We ran r2SCAN+rVV10//rev-vdW-DF2 on surface-bound HCl on silicon-terminated Mo$_{5}$Si$_{3}$(110) (remark: the same calculation in rev-vdW-DF2 missed its lab check on binding energies) and found that its free energy of adsorption with harmonic vibrational contributions at 200 °C and 10 Pa is 0.71 eV, its free energy of adsorption with harmonic vibrational contributions at 300 °C and 10 Pa is 0.90 eV and its free energy of adsorption with harmonic vibrational contributions at 400 °C and 10 Pa is 1.09 eV. We ran PBEsol on magnesium-doped HfO$_{2}$ in the polar Pca2_1 phase, Mg on 3.12% of cation sites with compensating V_O on 1.56% of O sites ((111) film at -3% biaxial strain, one quasi-random Hf31MgO63 cell, uniform polarization reversal with the polar and spacer layers swapping roles) (remark: not checked against measurements) and found that its ferroelectric switching energy barrier is 44.7 meV per formula unit, its energy of the switched state relative to the initial state, with the dopant sites unchanged is 31.7 meV per formula unit and its spontaneous polarisation along c, taken as half the switched charge is 56.0 μC/cm2.